formula; system; method; remark; result
cyclo[CH(SiI2)CHCHCHCH]* → cyclo[CH(SiI)CHCHCHCH]* + I* on the Sc/Si-terminated ScSi(010) surface (axes c < a < b); -; r2SCAN+rVV10//rev-vdW-DF2; not checked against measurements; reaction energy at infinite separation of the adsorbed species -0.79 eV
N vacancy with added H and F near the interface of Si3N4 on Si(001); d_int = 0.1 Å (in Si, from interface #1); HSE06; "one site in one model; shallow levels aren't counted"; "charge state of lowest formation energy with EF at the silicon valence band edge 1 e; q at EF = E_CBM of Si 0.00 e"
amorphous In-Ga-Zn-O (In:Ga:Zn = 1:4:1); "Ga atom (neighbours O at 1.83, 1.83, 1.86 and 1.87 Å; nearest metal In at 2.97 Å; 3.98 Å from the defect) at an O vacancy holding one H (charge 0; as H on metal; the missing O was bonded to 1 In and 2 Ga; nearest metals Ga at 1.7 Å, In at 2.2 Å, Ga at 2.9 Å, Ga at 3.2 Å and Ga at 3.6 Å)"; r2SCAN; "not checked against measurements; a learned potential made the glass; it may ionize in a larger cell; this method's Ga and In couplings were 30 to 70% too small in two measured radicals; the isotropic part lacks core polarization; this form is never the stable one in HSE06"; "⁶⁹Ga isotropic hyperfine coupling constant 127 MHz; gallium-69 principal hyperfine value of least magnitude 124 MHz; intermediate-magnitude ⁶⁹Ga A-tensor principal component 124 MHz; principal ⁶⁹Ga hyperfine coupling constant of largest magnitude 132 MHz"
Nb–N bond scission in NbO(OH)2-NHNbO(OH)2 (oxidized Nb nitride surface cluster) by aqueous HF in the presence of H3O⁺; via initial addition of the incoming ligand to the metal, 1 M etchant as a preformed complex, 3 added explicit waters; ωB97M-V/C-PCM//B3LYP-D4; "this method missed its lab check; the change with temperature is unreliable; the metal has fewer neighbors than in many solids, so may react far more easily than its film; the metal may hold too few waters; ωB97M-V's barriers on metals are below measured ones; forms with a further bridge, which can be much lower, were left out"; log10 of the Eyring rate constant per bond (s⁻¹) at 80 °C and 1 M preassociated etchant 8.5